Boltzmann equation in PET-MAD, on a structure that the potential relaxed and DFT didn't run on Al2Fe3Si3 (space group No. 2), temperature: 300 finished: off-diagonal fraction κOD/κL at 300 K (phonon Boltzmann transport, MLFF) = 4.09 %, relative contribution of four-phonon processes to the scattering of heat-carrying modes at 300 K, from the Boltzmann transport equation with a machine-learned potential = 3.5 %, thermal-conductivity-weighted median phonon mean free path at 300 K from the BTE with a machine-learning interatomic potential = 38.8 nm, BTE-calculated a-axis lattice thermal conductivity κL at T = 300 K using a machine learning potential (MLP) = 9.53 W/(m K), κ_lat along the b axis at 300 K from the phonon Boltzmann equation with a machine-learned potential = 10.47 W/(m K), c-axis lattice thermal conductivity at 300 K from the Boltzmann transport equation with a machine-learned potential = 9.36 W/(m K)
r2SCAN+rVV10 run on LiK2SbSe2S2 (space group No. 42) finished: bulk modulus B0 = 23 GPa
r2SCAN+rVV10 run on SnSrBaS3 (space group No. 156) finished: mean atomic volume = 28.2 A^3/atom
Boltzmann equation in PET-MAD, on a structure that the potential relaxed and DFT didn't run on Ga2AlN3 (space group P3m1), temperature: 300 finished: direction-averaged lattice thermal conductivity at 300 K from the phonon BTE with a machine-learning interatomic potential = 121.11 W/(m K), highest principal lattice thermal conductivity at 300 K from the Peierls–Boltzmann equation with a machine-learned force field = 141.31 W/(m K), lattice thermal conductivity along the least conductive direction at 300 K (BTE, machine-learned potential) = 80.70 W/(m K), max-to-min anisotropy ratio of the phonon thermal conductivity at 300 K from BTE calculations with a machine-learned force field = 1.75, mean lattice contribution to the thermal conductivity at 300 K with all elements monoisotopic (Boltzmann equation, machine-learnt potential) = 138.43 W/(m K), mean frequency-normalised phonon linewidth at 300 K from MLIP-based Boltzmann transport = 0.20 %
r²SCAN run on zinc metaborate (space group No. 82) finished: r2SCAN high-frequency relative permittivity = 3.16
r2SCAN+rVV10 run on Si3As4O12 (space group No. 5), (20-3) surface finished: specific surface energy = 1.21 J/m²
HSE06+D3 run on Na2MgSi (space group F-43m) finished: mean atomic volume = 19.1 A^3/atom
strained cells' levels (r2SCAN, without spin-orbit coupling) run on CdCu2SiTeSe3 (space group No. 8) finished: CBM deformation potential E_def = 5.5 eV
HSE run on Li3AgPb2Te4 (space group P-3m1) finished: calculated direct band gap = 1.73 eV
r2SCAN+rVV10 run on GeBrCl2 (space group No. 15) finished: transport spin polarisation Pt (negative for minority spin) = 0.00 %, rms Fermi velocity = 2.88 10⁵ m/s, smallest principal plasma frequency = 1.70 eV, resistivity–mean free path product = 34.2 10⁻¹⁶ Ω m², (ρλ)_min (best transport axis) = 24.6 10⁻¹⁶ Ω m², ρ × λ (worst-case axis) = 57.3 10⁻¹⁶ Ω m²
r²SCAN run on RhAsSe (space group No. 198) finished: bulk modulus B0 = 143 GPa
r²SCAN run on NiFeV2Ge2 (space group No. 115) finished: theoretical density = 7.25 g cm⁻³, formation energy with respect to competing phases = 42 meV atom⁻¹, cohesive energy = 4.69 eV/atom
r²SCAN run on MgSb2O4 (space group P42/mbc), temperature: 300 finished: lattice thermal conductivity along [001] at 300 K obtained by solving the BTE with r2SCAN force constants = 6.45 W/(m K)
GGA-PBEsol run on Re3NbTa4 (space group No. 123), (104) surface finished: specific surface energy = 3.16 J/m²
r2SCAN+rVV10 run on Ca7Sr4Li2Si4S14 (space group No. 164) finished: mean atomic volume = 23.1 A^3/atom
ensemble Monte Carlo (on r2SCAN's valleys corrected by HSE06) run on Y4C3 (space group No. 220), bands: hse06, direction: fastest, kelvin: 300, field: 100, length: 50 (remark: with imaginary phonons left out) finished: peak electron drift velocity = 1.23 10⁷ cm/s, field E at which electron vd reaches 90% of v_max = 85 kV/cm, electron drift velocity reduction from E_peak to 2E_peak = 17 %, electron vd (100 kV/cm) = 1.17 10⁷ cm/s, ensemble-averaged electron energy at a field strength of 100 kV/cm = 0.106 eV, average electron velocity over the first 50 nm at 100 kV/cm = 1.13 10⁷ cm/s
r2SCAN+U run on Mn5Co3O9 (space group No. 4) finished: bulk modulus B0 = 126 GPa
r²SCAN run on wurtzite ZnO (space group P63mc), temperature: 300 finished: lattice thermal conductivity along [001] at 300 K obtained by solving the BTE with r2SCAN force constants = 53.00 W/(m K), r2SCAN lattice thermal conductivity to linear CTE ratio κL/α at 300 K = 11.61 MW/m; vs lab value: thermal conductivity = 54 W/(m K) (single crystal, along c, 300 K)
r2SCAN+U+rVV10 run on CuLiCl4 (space group No. 14) finished: calculated direct band gap = 0.68 eV
r²SCAN run on SiP (space group P42/m), (100) surface finished: workfunction = 4.87 eV
HSE run on ZnS2 (space group Pa-3) finished: calculated direct band gap = 2.94 eV, theoretical density = 4.06 g cm⁻³, formation energy with respect to competing phases = 158 meV atom⁻¹
r2SCAN, from the Fermi surface run on CoVGe (space group No. 62) finished: ⟨ħω_p⟩ = 0.66 eV
r2SCAN+rVV10 run on InNaTe2 (space group No. 72) finished: formation energy per atom = -0.73 eV/atom
r²SCAN run on ZrIBr (space group Cm) finished: theoretical density = 5.58 g cm⁻³, formation energy with respect to competing phases = 28 meV atom⁻¹, cohesive energy = 4.00 eV/atom
HSE run on rubidium magnesium hydride (space group No. 194) finished: calculated band gap = 4.39 eV
Boltzmann equation in PET-MAD, on a structure that the potential relaxed and DFT didn't run on CuLiO2 (space group No. 12), temperature: 300 finished: off-diagonal fraction κOD/κL at 300 K (phonon Boltzmann transport, MLFF) = 2.55 %, relative contribution of four-phonon processes to the scattering of heat-carrying modes at 300 K, from the Boltzmann transport equation with a machine-learned potential = 14.7 %, thermal-conductivity-weighted median phonon mean free path at 300 K from the BTE with a machine-learning interatomic potential = 13.4 nm, BTE-calculated a-axis lattice thermal conductivity κL at T = 300 K using a machine learning potential (MLP) = 4.32 W/(m K), κ_lat along the b axis at 300 K from the phonon Boltzmann equation with a machine-learned potential = 30.41 W/(m K), c-axis lattice thermal conductivity at 300 K from the Boltzmann transport equation with a machine-learned potential = 4.97 W/(m K)
r2SCAN+rVV10 run on Bi2O7Se2 (space group No. 138) finished: theoretical density = 7.30 g cm⁻³, formation energy with respect to competing phases = 25 meV atom⁻¹, cohesive energy = 3.90 eV/atom
GGA-PBEsol run on Sc7O8 (space group No. 225) finished: G-modulus = 113 GPa, modulus of elasticity in tension = 279 GPa
r2SCAN+rVV10 run on Ca2O2F2 (space group No. 12) finished: theoretical density = 3.22 g cm⁻³, formation energy with respect to competing phases = 7 meV atom⁻¹, cohesive energy = 5.23 eV/atom
r²SCAN run on ZrSn2O6 (space group Pnnm), temperature: 300 finished: lattice thermal conductivity along [001] at 300 K obtained by solving the BTE with r2SCAN force constants = 37.55 W/(m K)
r²SCAN run on Na2GaAlSn4 (space group P21) finished: G-modulus = 26 GPa, modulus of elasticity in tension = 64 GPa
r2SCAN+U run on ordered W0.5Mo0.5O2 (space group No. 113) finished: theoretical density = 8.07 g cm⁻³, formation energy with respect to competing phases = 11 meV atom⁻¹